Calculated properties

Q: What does r²SCAN+rVV10 give for the reaction O-GeCl3* + H2O → O-GeCl2(OH)* + HCl (co-reactant's ligand exchange; following O-H* + GeCl4 → O-GeCl3* + HCl; the grafted Ge is bonded to one O of the surface) on hydroxylated α-cristobalite SiO2(101) (single silanols, 4.9 OH/nm²) (cell area 1.63 nm²) (remark: not checked against measurements)?
A: The E_ads before reaction (negative = bound) is -0.74 eV, the reaction energy from separated reactants to separated products is 0.04 eV, the ΔE (separated reactants → adsorbed products, before desorption) is -0.44 eV and the energy of desorption of the volatile reaction product is 0.48 eV.